Computed values

According to HSE06, Gd2TaNbO8 in P2 (remark: doubtful: it includes the strain energy of another functional's geometry) has a ΔE<sub>mix</sub> vs. P2/c GdTaO<sub>4</sub> and P2/c GdNbO<sub>4</sub> of 0.205 meV per atom.

According to HSE03, the YbFe<sub>4</sub>Ge<sub>2</sub>(100) surface in P4<sub>2</sub>/mnm, #136 (7.1 Å thick film) has a net spin moment of 1.46 μB/atom.

At the r2SCAN level, the Fe<sub>2</sub>PtPdNi<sub>2</sub>(101) surface in P4/mmm, #123 (7.7 Å thick film) shows a γ<sub>surf</sub> of 2.06 J/m².

At the LDA level, a C atom occupying a Ge lattice site (site 3 of 5) in ordered Ge<sub>0.3125</sub>Si<sub>0.6875</sub> in P3m1, #156 (1 out of 20) shows a calculated electronic gap between occupied and empty levels of 0.000 eV.

According to OFR2, As substituting for Ge (next to 6 Pd and 3 Sc) in ScPdGe in P31m (1 in 9) (remark: doubtful: it includes the strain energy of another functional's geometry) has a ΔE<sub>sub</sub> of -0.26 eV.

According to r2SCAN+rVV10, an As atom occupying a Si lattice site in gamma-Ni<sub>2</sub>SiO<sub>4</sub> (1 out of 8) has a total magnetization of the cell of 31 Bohr magnetons and a highest spin moment of any atom of 1.682 Bohr magnetons.

At the HSE06 level, the Ag<sub>2</sub>V<sub>3</sub>S<sub>6</sub>Te(10-10) surface in P-62m, #189 (14.1 Å thick film) shows a calculated band gap of 0.00 eV.

According to PBEsol, a neutral N monovacancy (next to 3 Al and 1 Y) in YGaAl<sub>6</sub>N<sub>8</sub> in P-42m, #111 (32-atom cell, μ<sub>i</sub> = μ<sub>i</sub>(pure element)) has a defect formation energy of 4.37 eV.

At the PBEsol level, HfNiGe in P6<sub>3</sub>mc, #186 shows a cell volume per atom of 15.2 A^3/atom.

At the SOGGA11 level, a neutral Sn monovacancy in TiRh<sub>2</sub>Sn in I4/mmm, #139 (supercell of 32 atoms) (remark: doubtful: the average over energy may be far from the value at the Fermi level itself, and can even change the other way) shows a density of states N(E) averaged over approximately E<sub>F</sub> ± 0.4 eV of 0.459 states/eV per atom.

According to HSE06, a thin film exposing the (100) face of Ca<sub>2</sub>AlF<sub>8</sub> (~13 Å thick, indexed on the ordered crystal's axes, outermost Ca replaced by Ba) (remark: doubtful: the cells may differ in a second way, such as a distortion that only some of them made, so their differences needn't come from the stated change) has a density of states N(E) averaged over approximately E<sub>F</sub> ± 0.2 eV of 0.488 states/eV per atom.

At the SCAN+rVV10 level, the (0001) surface of AcAt3 in P63/m (12.3 Å film) (remark: doubtful: it includes the strain energy of another functional's geometry) shows a γ<sub>surf</sub> of 0.35 J/m².

According to PET-OMat-S (machine-learned potential), KMnCl<sub>3</sub> in P4/mbm, #127 (remark: not the ground state) has an incompressibility of 32 GPa.

According to SOGGA, TiTaRu<sub>4</sub>Al<sub>2</sub> in P4/mmm, #123 has a density of states N(E) averaged over approximately E<sub>F</sub> ± 0.4 eV of 0.634 states/eV per atom.

At the PET-OMat-S (machine-learned potential) level, V2MoMn in Fm-3m shows a minimum optical phonon frequency ω<sub>min</sub> at the Γ point (imaginary modes negative) of 242.2 1/cm.

At the LDA level, the SrTcO<sub>3</sub>(110) surface in C2/m, #12 (10.4 Å thick film) shows an ionization potential of 3.97 eV.

At the LDA level, Mn substituting for Fe (site 1 of 2) in FeSi2 in Cmce (1 in 8) shows a total magnetization of the cell of 0.960 Bohr magnetons and a highest spin moment of any atom of 0.723 Bohr magnetons.

At the PBEsol level, a neutral Fe monovacancy in Cr<sub>2</sub>FeGaN in P4/mmm, #123 (supercell of 30 atoms) (remark: doubtful) shows a density of states N(E) averaged over approximately E<sub>F</sub> ± 0.4 eV of 0.922 states/eV per atom, a spin polarisation in the vicinity of the Fermi level of -7.94 %, a total magnetization of the cell of 6.624 Bohr magnetons and a highest spin moment of any atom of 1.223 Bohr magnetons.

At the r2SCAN level, a neutral Co monovacancy (site 2 of 2) in Sc<sub>5</sub>Co<sub>2</sub>Au in Fmmm, #69 (supercell of 32 atoms) shows an average outward displacement of the defect's nearest neighbors of 0.007 angstrom and a maximum host-atom displacement Δr<sub>max</sub> of 0.295 angstrom.

At the r2SCAN level, a neutral Ti monovacancy (6-fold site) in Ba<sub>2</sub>Ti<sub>5</sub>O<sub>9</sub> in P4/mmm, #123 (supercell of 32 atoms) shows a density of states N(E) averaged over approximately E<sub>F</sub> ± 0.4 eV of 0.292 states/eV per atom.

At the PBEsol level, a Ta atom occupying a Nb lattice site (site 3 of 7) in Ti<sub>3</sub>Nb<sub>13</sub> in Amm2, #38 (1 out of 26) shows a ΔE<sub>sub</sub> of 0.02 eV.

At the PBEsol level, the (101) surface of BaSr4Ca in P4/mmm (13.3 Å film) shows a γ<sub>surf</sub> of 0.44 J/m².

According to LDA, the Ti<sub>4</sub>CP<sub>2</sub>N(11-20) surface in P-3m1, #164 (7.8 Å thick film) has a density of states N(E) averaged over approximately E<sub>F</sub> ± 0.2 eV of 0.472 states/eV per atom.

According to vdW-DF2, MoCu3RuNi3 in Pmm2 has a density of states N(E) averaged over approximately E<sub>F</sub> ± 0.4 eV of 1.302 states/eV per atom and a ΔE<sub>mix</sub> vs. Pmm2 MoRu<sub>4</sub>Ni<sub>3</sub> and Pmm2 MoCu<sub>4</sub>Ni<sub>3</sub> of 74.17 meV per atom.